Crystal; Case; Theory; Remark; Result
non-crystalline HfO2 with 6.7 OH nm⁻², on which O-H* + MoOF4 → O-MoOF3* + HF has taken place; reaction MoOF3* + H2 → MoHF3(OH)*, 1.19 nm² surface unit cell; r2SCAN+rVV10; "one patch of a glass that a learned potential made; the precursor's own reaction is doubtful"; "dTS(H–O) of the bond formed in the reaction 1.26 Å; dTS(Mo–H) of the bond formed in the reaction 1.87 Å; interatomic H–H distance at the TS for a bond that breaks 1.01 Å; TS imaginary frequency (lower bound) 1568 1/cm"
clean TiN(100) surface; reaction Ru(EtCp)(NC4H4) → Ru(NC4H4)* + EtCp* (Ru(EtCp)(NC4H4) = (ethylcyclopentadienyl)(pyrrolyl)ruthenium), 1.16 nm² surface unit cell; RPBE//r2SCAN+rVV10; "r2SCAN+rVV10 missed its lab check on barriers; a lower, reacted state exists; crowded by its periodic images"; ΔE‡ (from the adsorbed state) 2.17 eV
bare Ru(0001) surface; "reaction [C2H4S2]H* + HfCl4 → [C2H4S2]HfCl3* + HCl at a full inhibitor layer of 1,2-ethanedithiol (bound by ethanedithiol → C2H5S2* + ½ H2; 3.2 per nm²), 1.57 nm² supercell, gas pressure 10 Pa"; transition-state theory on rev-vdW-DF2//r2SCAN+rVV10; "not checked against measurements; with estimated vibrations"; common logarithm of the net per-site reaction rate in s⁻¹ at 250 °C, competition from other reactions ignored 1.5
hydroxyl-covered wurtzite ZnO(0001) (bridging OH coverage 5.6 nm⁻²); bis(cyclopentadienyl)ruthenium adsorbed, 1.08 nm² surface unit cell; r2SCAN+rVV10; "not checked against measurements; the polar slab has an unscreened field"; adsorption energy for molecular (undissociated) adsorption, negative if favorable -0.81 eV
bare Cu(111) surface; reaction MoO2(acac)2 → MoO(acac)2* + O* (MoO2(acac)2 = bis(acetylacetonato)dioxomolybdenum), 1.48 nm² surface unit cell; RPBE//r2SCAN+rVV10; not checked against measurements; reaction energy before product desorption, relative to the separated reactants 2.26 eV
Si(100)-(2×1), with one NH2 and one H on each dimer, and every NH2 on the same side of the row versus amorphous SiO2 with 4.1 OH per nm²; initial uptake of Mo(CO)6 with no inhibitor, P_prec = 10 Pa; transition-state theory on rev-vdW-DF2//r2SCAN+rVV10 (no better than guessing on published processes); "this method missed its lab check on sticking probabilities; first steps on ideal surfaces, not a film's selectivity; one patch of a glass that a learned potential made; the slab has a lower form; this approach missed its lab check on selectivity"; "log10 rate ratio for precursor uptake on nitrided Si versus SiO2 (nitrided Si over SiO2) at 150 °C -4.2; log10 rate ratio for precursor uptake on nitrided Si versus SiO2 (nitrided Si over SiO2) at 250 °C -3.3; log10 rate ratio for precursor uptake on nitrided Si versus SiO2 (nitrided Si over SiO2) at 350 °C -2.7"
amorphous SiO2 surface with an OH density of 4.1 nm⁻² and chemisorbed O-Ru(EtCp)* formed when Ru(EtCp)(NC4H4) reacts at O-H* and releases pyrrole; reaction Ru(EtCp)* + H2 → RuH* + EtCpH, 1.45 nm² surface unit cell; ωB97M-V//r2SCAN+rVV10; "not checked against measurements; from a constrained structure, not a true saddle; one patch of a glass that a learned potential made; the precursor's own reaction is doubtful; the reference surface relaxed to a lower form; the slab has a lower form"; transition-state level, with the zero of energy at the separated reactants 0.85 eV
Si(100)-(2×1):Cl with one Cl per dimer atom; reaction Cl* + Hf(NEtMe)4 → NEtMe* + HfCl(NEtMe)3 (Hf(NEtMe)4 = tetrakis(ethylmethylamido)hafnium), 1.18 nm² supercell, gas pressure 10 Pa; transition-state theory on HSE06-D3(BJ)//r2SCAN+rVV10; "r2SCAN+rVV10 missed its lab check on sticking probabilities; a lower path may exist"; "common logarithm of the rate coefficient for the reverse process (per second) at 250 °C 10.0; log10 of the reaction probability per surface collision at 250 °C -16.1"
bare W(110) surface; "reaction WF6 → WF5* + F* at a full inhibitor layer of acetylacetone (enol) (bound by Hacac → C5H7O2* + ½ H2; 2.7 per nm²), 1.48 nm² surface unit cell"; r2SCAN+rVV10; the inhibitors move aside, over an unknown barrier; Bader net atomic charge of the reacting F at the saddle point -0.73 e
amorphous Ta2O5 with 4.7 OH per 100 Å² of surface; reaction O-H* + Ru(cymene)(chd) → O-Ru(chd)(cymene·H)* (Ru(cymene)(chd) = (1,3-cyclohexadiene)(p-cymene)ruthenium), 1.27 nm² surface unit cell; r2SCAN+rVV10; "not checked against measurements; one patch of a glass that a learned potential made; the slab has a lower form"; reaction energy before product desorption, relative to the separated reactants -0.51 eV
wurtzite-structure (B4) CoO(0001) with 5.7 bridging OH per nm², standing in for the native oxide of cobalt; tricarbonyl(cycloheptatriene)molybdenum adsorbed, 1.40 nm² surface unit cell; transition-state theory on rev-vdW-DF2//r2SCAN+rVV10; "not checked against measurements; includes a rearrangement of the surface; the adsorbed molecule has a nearly broken bond; this method nearly closes the oxide's gap"; "Arrhenius activation energy Ea,des for desorption of the intact molecule, T = 250 °C 0.98 eV; log10(k_des/s⁻¹) for molecular desorption at 150 °C 5.9; log10(k_des/s⁻¹) for molecular desorption at 250 °C 8.2; log10(k_des/s⁻¹) for molecular desorption at 350 °C 9.7; log10(k_des/s⁻¹) for molecular desorption at 450 °C 10.7"
amorphous WO3 with 4.1 OH/nm² (model of the native oxide on W); reaction Mo(PhEt)2 → Mo(PhEt)* + PhEt (Mo(PhEt)2 = bis(ethylbenzene)molybdenum), 1.46 nm² surface unit cell; rev-vdW-DF2//r2SCAN+rVV10; "not checked against measurements; one patch of a glass that a learned potential made"; E(separated products) − E(separated reactants) -0.26 eV
(110)-oriented Mo with a (2×1) superstructure of O in threefold hollows (one O per two surface Mo atoms); "reaction MoCl5 → MoCl4* + Cl* at a full inhibitor layer of butanethiol (bound by BuSH → C4H9S* + ½ H2; 5.0 per nm²), 1.82 nm² surface unit cell"; optB88-vdW//r2SCAN+rVV10; "not checked against measurements; includes a rearrangement of the surface"; reaction energy before product desorption, relative to the separated reactants -0.65 eV
bare Pt(111); reaction Ru(cymene)(chd) → Ru(chd)* + cymene* (Ru(cymene)(chd) = (1,3-cyclohexadiene)(p-cymene)ruthenium), 1.07 nm² cell; rev-vdW-DF2//r2SCAN+rVV10; "not checked against measurements; its electronic state is in doubt"; reaction energy before product desorption, relative to the separated reactants -2.89 eV
pristine amorphous Al2O3; tetrakis(tert-butoxo)hafnium adsorbed, 1.11 nm² surface unit cell; transition-state theory on r2SCAN+rVV10; "crowded by its periodic images; one patch of a glass that a learned potential made"; "Arrhenius activation energy Ea,des for desorption of the intact molecule, T = 250 °C 3.75 eV; log10 of the prefactor of molecular desorption in s⁻¹ at 250 °C 23.3; log10(k_des/s⁻¹) for molecular desorption at 150 °C -21.4; log10(k_des/s⁻¹) for molecular desorption at 250 °C -12.9; log10(k_des/s⁻¹) for molecular desorption at 350 °C -7.1; log10(k_des/s⁻¹) for molecular desorption at 450 °C -2.9"
bare Rh(111); "reaction [C4H9S]* + Ru(EtCp)2 → EtCp* + [C4H9S]Ru(EtCp) (Ru(EtCp)2 = bis(ethylcyclopentadienyl)ruthenium) at a full inhibitor layer of butanethiol (bound by BuSH → C4H9S* + ½ H2; 7.0 per nm²), 0.99 nm² cell"; r2SCAN+rVV10; "not checked against measurements; a structure isn't fully relaxed; a surface atom is drawn up, over an unknown barrier; an inhibitor lifts off the surface, over an unknown barrier; from a constrained structure, not a true saddle; r2SCAN+rVV10's magnetism here may be an artefact"; "transition-state level, with the zero of energy at the separated reactants 4.79 eV; ΔE‡ (from the adsorbed state) 5.40 eV"